r2SCAN+rVV10 run on BaCsSe4Ta [#11] finished: quadrupole coupling size (Ba) = 36.9 MHz, highest NQR line (Ba) = 20.7 MHz, field gradient Vzz (Ta) = -8.62 ×10²¹ V/m², field gradient's asymmetry (Ta) = 0.00, quadrupole coupling size (Ta) = 661 MHz, highest NQR line (Ta) = 142 MHz
r2SCAN meta-GGA run on CaGe3Rh6Sb [#187] finished: quadrupole coupling size (Ge) = 37.3 MHz, highest NQR line (Ge) = 6.06 MHz, field gradient Vzz (Sb) = 4.58 ×10²¹ V/m², field gradient's asymmetry (Sb) = 0.00, quadrupole coupling size (Sb) = 60.2 MHz, highest NQR line (Sb) = 18.0 MHz
r2SCAN meta-GGA run on BaCuGe [#62] finished: quadrupole coupling size (Cu) = 14.3 MHz, highest NQR line (Cu) = 8.24 MHz, field gradient Vzz (Ge) = 2.95 ×10²¹ V/m², field gradient's asymmetry (Ge) = 0.49, quadrupole coupling size (Ge) = 14.0 MHz, highest NQR line (Ge) = 2.28 MHz
r2SCAN+rVV10 run on Cl3CuGaI [#1] finished: quadrupole coupling size (Ga) = 3.73 MHz, highest NQR line (Ga) = 1.93 MHz, field gradient Vzz (I) = 57.9 ×10²¹ V/m², field gradient's asymmetry (I) = 0.63, quadrupole coupling size (I) = 964 MHz, highest NQR line (I) = 271 MHz
r2SCAN+rVV10 run on LiNaPbSe2 [#12] finished: quadrupole coupling size (Li) = 0.033 MHz, highest NQR line (Li) = 0.017 MHz, field gradient Vzz (Pb) = -14.0 ×10²¹ V/m², field gradient's asymmetry (Pb) = 0.52
r2SCAN meta-GGA run on BCo2NiSc [#123] finished: quadrupole coupling size (Co) = 49.8 MHz, highest NQR line (Co) = 10.7 MHz, field gradient Vzz (Ni) = -0.23 ×10²¹ V/m², field gradient's asymmetry (Ni) = 0.00, quadrupole coupling size (Ni) = 0.904 MHz, highest NQR line (Ni) = 0.452 MHz
r2SCAN meta-GGA run on AlFeS7Y3 [#173] finished: quadrupole coupling size (Al) = 0.825 MHz, highest NQR line (Al) = 0.242 MHz
r2SCAN meta-GGA run on BCuNY [#129] finished: quadrupole coupling size (N) = 0.720 MHz, highest NQR line (N) = 0.540 MHz
r2SCAN+rVV10 run on La3NZn [#167] finished: quadrupole coupling size (Zn) = 7.46 MHz, highest NQR line (Zn) = 2.24 MHz, field gradient Vzz (N) = 0.43 ×10²¹ V/m², field gradient's asymmetry (N) = 0.00, quadrupole coupling size (N) = 0.211 MHz, highest NQR line (N) = 0.158 MHz
r2SCAN+rVV10 run on ScI2Cl [C2/m] finished: quadrupole coupling size (I) = 334 MHz, highest NQR line (I) = 99.6 MHz, field gradient Vzz (Cl) = -5.10 ×10²¹ V/m², field gradient's asymmetry (Cl) = 0.55, quadrupole coupling size (Cl) = 10.1 MHz, highest NQR line (Cl) = 5.28 MHz
r2SCAN meta-GGA run on H2KPdRb [#107] finished: quadrupole coupling size (K) = 3.23 MHz, highest NQR line (K) = 1.61 MHz
r2SCAN meta-GGA run on B2BiCaO6 [#148] finished: quadrupole coupling size (Bi) = 26.2 MHz, highest NQR line (Bi) = 4.37 MHz, field gradient Vzz (B) = 3.11 ×10²¹ V/m², field gradient's asymmetry (B) = 0.00, quadrupole coupling size (B) = 3.05 MHz, highest NQR line (B) = 1.52 MHz
r2SCAN+rVV10 run on NiBr2F8 [P-1] finished: quadrupole coupling size (Br) = 1183 MHz, highest NQR line (Br) = 592 MHz
r2SCAN meta-GGA run on As4Ba2Pd5 [#69] finished: quadrupole coupling size (As) = 30.7 MHz, highest NQR line (As) = 16.4 MHz
r2SCAN meta-GGA run on Ca2ScMgO [P4/mmm] finished: quadrupole coupling size (Sc) = 46.3 MHz, highest NQR line (Sc) = 9.91 MHz, field gradient Vzz (Mg) = 1.00 ×10²¹ V/m², field gradient's asymmetry (Mg) = 0.00, quadrupole coupling size (Mg) = 4.79 MHz, highest NQR line (Mg) = 1.44 MHz
r2SCAN+rVV10 run on CsKSSiTe2 [#2] finished: quadrupole coupling size (K) = 0.960 MHz, highest NQR line (K) = 0.522 MHz, field gradient Vzz (Si) = -2.31 ×10²¹ V/m², field gradient's asymmetry (Si) = 0.95, field gradient Vzz (S) = -13.2 ×10²¹ V/m², field gradient's asymmetry (S) = 0.53